First-principles data

TiAl3 intermetallic (space group I4/mmm, no. 139), V_Al–He complex, energetically most favorable Al site by r2SCAN+rVV10 on rescaled r2SCAN geometries (remark: not checked against measurements) => log10 of the vacancies per host atom needed to trap half of the He (100 °C) -36.1, log10 of the vacancies per host atom needed to trap half of the He (400 °C) -20.4, log10 of the vacancies per host atom needed to trap half of the He (800 °C) -13.2
TiAlN2 (titanium aluminum nitride) (space group I4_1/amd, no. 141), V_Ti–He complex by r2SCAN+rVV10 on rescaled r2SCAN geometries (remark: not checked against measurements; the lone vacancy reconstructs, with one Al atom moved from its own site to a site of Ti) => log10 of the vacancies per host atom needed to trap half of the He (100 °C) -55.1, log10 of the vacancies per host atom needed to trap half of the He (400 °C) -30.5, log10 of the vacancies per host atom needed to trap half of the He (800 °C) -19.2
RuSi (ruthenium silicide) (space group Pm-3m, no. 221), V_Ru–He complex by r²SCAN (remark: not checked against measurements) => log10 of the vacancies per host atom needed to trap half of the He (100 °C) -58.0, log10 of the vacancies per host atom needed to trap half of the He (400 °C) -31.9, log10 of the vacancies per host atom needed to trap half of the He (800 °C) -19.8